Computed values

[r²SCAN+rVV10] HfSiO4(100)/MoSe2(0001) stack: work of separation = 0.39 J/m², shortest distance across = 3.03 Å, interface dipole = 0.20 eV